Ge2OsS2 (P21/c) | HSE06 | calculated minimum vertical gap between the valence and conduction bands: 1.03 eV
Ba2Br2O (Ibam) | HSE06 | calculated minimum vertical gap between the valence and conduction bands: 4.68 eV
C2MgN4Zn (R-3m) | HSE06 | calculated minimum vertical gap between the valence and conduction bands: 4.37 eV
BiCs2F6K (Fm-3m) | HSE06 | calculated minimum vertical gap between the valence and conduction bands: 6.51 eV